DFT results

Task: estimate the harmonic transition-state theory on r2SCAN+rVV10//rev-vdW-DF2 result for HCHO(ads) → HCO(ads) + H(ads) on Mo(110) at a CH<sub>2</sub>CHCH<sub>2</sub> precoverage of 2.7 nm⁻² (cell cross-section 1.12 nm^2) (remark: the same calculation in rev-vdW-DF2 missed its lab check on clean surfaces' barriers; any barrier to entering the layer is left out).
Answer: log10 of the reactive uptake coefficient at 300 °C, excluding site blocking by the layer 0.0

Task: estimate the harmonic transition-state theory on r2SCAN+rVV10//rev-vdW-DF2 result for RhH(PF<sub>3</sub>)<sub>4</sub>(ads) → Rh(PF<sub>3</sub>)<sub>4</sub>(ads) + H(ads) on Rh(111) at a CO precoverage of 5.7 nm⁻² (cell cross-section 1.57 nm^2) (remark: the same calculation in rev-vdW-DF2 missed its lab check on clean surfaces' barriers; any barrier to entering the layer is left out; the slab's lower magnetic state isn't used; may be too fast, as any rise to the separated fragments isn't counted).
Answer: log10 of the reactive uptake coefficient at 300 °C, excluding site blocking by the layer 0.0

Task: estimate the harmonic transition-state theory on optB88-vdW//rev-vdW-DF2 result for the reaction (CH3)2NNH2* → CH3N(CH2)NH2* + H* on Ru(0001) precovered with 1.9 (Cp) per nm² (1.59 nm² cell) (remark: the same calculation in rev-vdW-DF2 missed its lab check on clean surfaces' barriers; any barrier to entering the layer is left out; may be too fast, as any rise to the separated fragments isn't counted).
Answer: log10 of the reactive uptake coefficient at 300 °C, excluding site blocking by the layer -0.3

Q: What does harmonic transition-state theory on r2SCAN+rVV10//rev-vdW-DF2 give for the reaction HCOOH* → HCOO* + H* on Ir(111) precovered with 1.9 (EtCp) per nm² (1.61 nm² cell) (remark: the same calculation in rev-vdW-DF2 missed its lab check on clean surfaces' barriers; any barrier to entering the layer is left out)?
A: The log10 of the reactive uptake coefficient at 300 °C, excluding site blocking by the layer is 0.0.

Task: estimate the harmonic transition-state theory on RPBE//rev-vdW-DF2 result for the elementary step Si<sub>3</sub>H<sub>8</sub>* → SiH<sub>3</sub>SiHSiH<sub>3</sub>* + H* on the Si termination of NbSi<sub>2</sub>(10-12) at 5.2 nm⁻² I precoverage (cell cross-section 1.53 nm^2) (remark: the layer rearranges into a higher form than its reference, and a lower one may exist; any barrier to entering the layer is left out).
Answer: log10 of the reactive uptake coefficient at 300 °C, excluding site blocking by the layer -16.9

Task: estimate the harmonic transition-state theory on r2SCAN+rVV10//rev-vdW-DF2 result for the reaction Si<sub>3</sub>H<sub>8</sub>* → SiH<sub>3</sub>SiH<sub>2</sub>* + SiH<sub>3</sub>* on Si-terminated tetragonal MoSi<sub>2</sub>(112) precovered with 8.1 Cl per nm² (cell cross-section 1.24 nm^2) (remark: the same calculation in rev-vdW-DF2 missed its lab check on clean surfaces' barriers; the layer has a lower arrangement that the search missed; the surface itself rearranges; the layer rearranges into a higher form than its reference, and a lower one may exist; may include a further rebuilding of the surface; DFT didn't follow the whole path).
Answer: log10 of the reactive uptake coefficient at 300 °C, excluding site blocking by the layer -27.0

Task: estimate the harmonic transition-state theory on rev-vdW-DF2 result for the reaction Ni(CH2CHCH2)(Cp)* → Ni(Cp)* + CH2CHCH2* on Si-terminated NiSi2(111) precovered with 5.2 I per nm² (1.15 nm² cell) (remark: this method missed its lab check on clean surfaces' barriers; any barrier to entering the layer is left out; may be too fast, as any rise to the separated fragments isn't counted).
Answer: log10 of the reactive uptake coefficient at 300 °C, excluding site blocking by the layer -2.2

Q: What does harmonic transition-state theory on optB88-vdW//rev-vdW-DF2 give for the reaction Al(iPr-amd)(CH3)2* → Al(iPr-amd)(CH3)* + CH3* on Al/Ni-terminated NiAl(110) (iPr-amd: N,N'-diisopropylacetamidinate) (remark: the same calculation in rev-vdW-DF2 missed its lab check on barriers)?
A: The log10 of the reactive uptake coefficient per gas-surface collision at T = 300 °C is -0.9.

Task: estimate the harmonic transition-state theory on RPBE//rev-vdW-DF2 result for the SiCl<sub>3</sub>N(C(CH<sub>3</sub>)(NCH<sub>3</sub>))(CH<sub>3</sub>)* → Me-amd* + SiCl<sub>3</sub>* step on NiSi(010) (Ni/Si termination, axes b < a < c) (Me-amd: N,N'-dimethylacetamidinate) (remark: may include a sideways shift of the top layer, which this method favours; the saddle is mainly another motion than the bond's breaking).
Answer: log10 of the reactive uptake coefficient per gas-surface collision at T = 300 °C -20.5